{"formula": "Li3BiO(OH)4·2H2O", "sg": "P-1", "xc": "r2SCAN+rVV10", "conduction-band effective mass at 17° from the normal to the (001) plane [m0]": 0.83, "effective electron mass at 15° to the a direction [m0]": 2.0, "m_e* at 5° from the (010) plane normal [m0]": 9.7}
{"formula": "Zr3Pt4Sb4", "sg": "I-42m", "xc": "DFT (r2SCAN)", "in-plane (ab) electron effective mass [m0]": 0.59, "electron effective mass along c [m0]": 0.92}
{"formula": "Sr3ScCrO6", "sg": "R-3c", "xc": "r2SCAN+U", "in-plane (ab) electron effective mass [m0]": 3.1, "electron effective mass along c [m0]": 1.6}
{"formula": "Cs2YGaBr6", "sg": "P21/c", "xc": "r2SCAN+rVV10", "conduction-band effective mass at 12° from the normal to the (001) plane [m0]": 0.81, "effective electron mass in the b direction [m0]": 0.90, "effective electron mass at 12° to the a direction [m0]": 1.2}
{"formula": "Sr2BN2I", "sg": "P21/m", "xc": "DFT (r2SCAN)", "effective electron mass in the b direction [m0]": 0.36, "electron effective mass at 11° from [101] [m0]": 0.37, "electron effective mass at 25° from [10−1] [m0]": 0.39}
{"formula": "RbCuBeSe2", "sg": "Cmme", "xc": "DFT (r2SCAN)", "effective electron mass in the a direction [m0]": 0.49, "electron effective mass along c [m0]": 0.49, "effective electron mass in the b direction [m0]": 0.59}
{"formula": "Cs2PaSe3", "sg": "Cmcm", "xc": "r2SCAN+rVV10", "electron effective mass along c [m0]": 13}
{"formula": "SrCrF6", "sg": "C2/m", "xc": "r2SCAN+U", "effective mass m_n* for electrons 5° away from the c axis [m0]": 6.8, "effective electron mass in the b direction [m0]": 26, "electron eff. mass (5° off the (100) normal) [m0]": 36}
{"formula": "Y2SiO5", "sg": "Pnma", "xc": "DFT (r2SCAN)", "electron effective mass along c [m0]": 0.67, "effective electron mass in the b direction [m0]": 0.75, "effective electron mass in the a direction [m0]": 0.91}
{"formula": "Ra3CaTa2O9", "sg": "P-3m1", "xc": "DFT (r2SCAN)", "in-plane (ab) electron effective mass [m0]": 0.82, "electron effective mass along c [m0]": 1.2}
{"formula": "MgTe3O8", "sg": "C2/c", "xc": "DFT (r2SCAN)", "electron eff. mass (11° off the (100) normal) [m0]": 0.35, "effective mass m_n* for electrons 11° away from the c axis [m0]": 0.66, "effective electron mass in the b direction [m0]": 0.84}
{"formula": "NiV2O6", "sg": "P-31m", "xc": "r2SCAN+U", "in-plane (ab) electron effective mass [m0]": 3.6, "electron effective mass along c [m0]": 8.6}
{"formula": "CaInCr2O8", "sg": "I-4m2", "xc": "r2SCAN+U", "in-plane (ab) electron effective mass [m0]": 2.5, "electron effective mass along c [m0]": 2.2}
{"formula": "Rb3Th2NpN6", "sg": "C2/m", "xc": "DFT (r2SCAN)", "electron effective mass at 6° from [101] [m0]": 31}
{"formula": "CaLaCuSe3", "sg": "Cmcm", "xc": "r2SCAN+rVV10", "effective electron mass in the a direction [m0]": 0.44, "electron effective mass along c [m0]": 1.2, "effective electron mass in the b direction [m0]": 1.6}
{"formula": "Rb2AgInBr6", "sg": "P21/c", "xc": "r2SCAN+rVV10", "effective electron mass in the b direction [m0]": 0.35, "conduction-band effective mass at 9° from the normal to the (001) plane [m0]": 0.38, "effective electron mass at 9° to the a direction [m0]": 0.41}
{"formula": "BaSrBiSbO6", "sg": "R3", "xc": "DFT (r2SCAN)", "in-plane (ab) electron effective mass [m0]": 0.43, "electron effective mass along c [m0]": 0.42}
{"formula": "CdReO4Br", "sg": "C2/m", "xc": "DFT (r2SCAN)", "effective electron mass in the b direction [m0]": 2.4, "effective mass m_n* for electrons 6° away from the c axis [m0]": 6.0, "electron eff. mass (6° off the (100) normal) [m0]": 16}
{"formula": "C4H6N4O4", "sg": "P-1", "xc": "r2SCAN+rVV10", "conduction-band effective mass at 9° from the normal to the (001) plane [m0]": 1.4, "electron effective mass at 13° from [1−10] [m0]": 3.6, "electron effective mass at 14° from [110] [m0]": 4.5}
{"formula": "PdF2", "sg": "Pbca", "xc": "DFT (r2SCAN)", "effective electron mass in the b direction [m0]": 3.4, "effective electron mass in the a direction [m0]": 4.5, "electron effective mass along c [m0]": 6.2}
{"formula": "KCuP2O6", "sg": "C2/c", "xc": "DFT (r2SCAN)", "conduction-band effective mass at 26° from the normal to the (001) plane [m0]": 0.53, "effective electron mass in the b direction [m0]": 0.72, "electron effective mass at 4° from [10−1] [m0]": 0.83}
{"formula": "Tb2Se3", "sg": "Pnma", "xc": "DFT (r2SCAN)", "effective electron mass in the b direction [m0]": 0.35, "electron effective mass along c [m0]": 0.45, "effective electron mass in the a direction [m0]": 0.52}
{"formula": "Rb6CuF12", "sg": "R-3", "xc": "DFT (r2SCAN)", "in-plane (ab) electron effective mass [m0]": 21, "electron effective mass along c [m0]": 12}
{"formula": "Rb2FeSnBr6", "sg": "Immm", "xc": "r2SCAN+U+rVV10", "effective electron mass in the a direction [m0]": 1.0, "electron effective mass along c [m0]": 1.3, "effective electron mass in the b direction [m0]": 1.4}